Simulation summary

## monoclinic SnGeSi₂O₈ (space group P2/m), (001)-plane biaxial strain: +1.5%
DFT-LDA results
computed band gap: 2.03 eV

## orthorhombic ordered Sn₀.₅Si₀.₅O₂ (space group Cmmm), (001)-plane biaxial strain: -2%
GW (G0W0 from PBE) results
computed band gap: 4.54 eV

## tetragonal Sn₂Ge₂Se₃Te (space group P4/mmm), pressure: 2 GPa
r2SCAN meta-GGA results
computed band gap: 0.00 eV

## hexagonal WMoS₂Te₂ (space group P6̄m2), (0001)-plane biaxial strain: -1.5%
mBJ results
computed band gap: 0.00 eV

## monoclinic KH₂PO₃S (space group Cm)
GW (G0W0 from PBE) results
computed band gap: 7.35 eV

## 1T-HfSe2 (space group P-3m1)
GW (G0W0 from LDA) results
computed band gap: 0.77 eV
measured: band gap 1.13 eV (CdI2 type, indirect, optical absorption)

## trigonal Al₂LuLaO₆ (space group P3̄m1), (112̄0)-plane biaxial strain: +1.5%
mBJ results
computed band gap: 4.44 eV

## HfGe2TiO8 (space group C2/m), on the lattice of HfZr2TiO8
r²SCAN0 results
computed band gap: 3.41 eV